Cd<sub>3</sub>Cl<sub>8</sub>Ge (space group R-3m, #166) | r2SCAN+rVV10 | monolayer thickness excluding van der Waals radii: 2.92 Å | strain ε of the layer when freed from the bulk: -0.3 % | bulk interlayer spacing: 5.82 Å | minimum interlayer atom–atom distance: 3.66 Å
alpha-SrCN2 (space group Pnma), interstitial H | r2SCAN with HSE06 band edges | (-/+) transition level above the valence band: 2.69 eV | (-/+) transition level below the conduction band: 2.15 eV
CaCuP (space group P6<sub>3</sub>/mmc, #194), substitutional samarium on the calcium site | r2SCAN with HSE06 band edges (remark: 4f levels left out) | (0/+) donor level above the valence band: 0.26 eV | (0/+) donor level below the conduction band: 0.16 eV
periclase (MgO), scandium-nitrogen pair (Sc<sub>Mg</sub>–N<sub>O</sub>) | PBE0 | (+/2+) double donor level above the valence band: 0.78 eV | (0/+) donor level above the valence band: 1.90 eV
Hf0.75Ti0.25O2 (space group P21/c), random alloy | r2SCAN meta-GGA | average nearest-neighbor distance d(Hf–O): 2.14 Å | average nearest-neighbor distance d(Ti–O): 2.08 Å
CaGeO<sub>5</sub>Si (space group C2/c, #15), missing silicon atom | HSE06 hybrid DFT | (2+/3+) triple donor level above the valence band: 0.11 eV | (2+/3+) triple donor level below the conduction band: 5.61 eV | (+/2+) double donor level above the valence band: 1.93 eV | (+/2+) double donor level below the conduction band: 3.79 eV | (2-/+) transition level above the valence band: 2.41 eV | (2-/+) transition level below the conduction band: 3.32 eV
Ag<sub>2</sub>BrNO<sub>3</sub> (space group Pnma, #62), missing silver atom, 4c site (0.26, 0.25, 0.97) | r2SCAN with HSE06 band edges (remark: further charges may be stable; By its imaginary polar vibration the perfect crystal would distort at 0 K, and these numbers are for the undistorted form) | number of unpaired spins in charge state 0: 1 | number of unpaired spins in charge state -1: 0.00
wurtzite GaN, fluorine-carbon pair (F<sub>N</sub>–C<sub>Ga</sub>) | HSE06 hybrid DFT | (2+/3+) triple donor level above the valence band: 2.14 eV | (2+/3+) triple donor level below the conduction band: 1.05 eV | (0/2+) transition level above the valence band: 2.93 eV | (0/2+) transition level below the conduction band: 0.27 eV
Ruddlesden-Popper CoO<sub>4</sub>Sr<sub>2</sub>, (1 0 1) surface plane, terminated by half a plane of O, with Sr beneath | r2SCAN meta-GGA | work function: 3.3 eV
hafnon (HfO<sub>4</sub>Si), nitrogen interstitial defect | r2SCAN with HSE06 band edges | number of unpaired spins in charge state +5: 0.00 | number of unpaired spins in charge state +4: 1 | number of unpaired spins in charge state +3: 0.00 | number of unpaired spins in charge state +1: 0.00 | number of unpaired spins in charge state 0: 1 | number of unpaired spins in charge state -1: 0.00
Ca2MnO4 (space group I41/acd), Ca migration by the interstitial mechanism, charge: 2, path: the easiest | HSE06 on a learned potential's paths | migration barrier: 0.39 eV
alpha-Al<sub>2</sub>O<sub>3</sub> (space group R-3c, #167), vacancy-yttrium pair (v<sub>Al</sub>–Y<sub>Al</sub>) | PBE0 (remark: Y_Al–v_Al can rearrange into a lower defect; v_Al can rearrange into a lower defect) | complex binding energy ((Y<sub>Al</sub>-v<sub>Al</sub>)<sup>0</sup> formed from Y<sub>Al</sub><sup>0</sup> + v<sub>Al</sub><sup>0</sup>, positive means attraction): 0.94 eV | complex binding energy ((Y<sub>Al</sub>-v<sub>Al</sub>)<sup>-</sup> formed from Y<sub>Al</sub><sup>0</sup> + v<sub>Al</sub><sup>-</sup>, positive means attraction): 1.10 eV | complex binding energy ((Y<sub>Al</sub>-v<sub>Al</sub>)<sup>3-</sup> formed from Y<sub>Al</sub><sup>0</sup> + v<sub>Al</sub><sup>3-</sup>, positive means attraction): 0.70 eV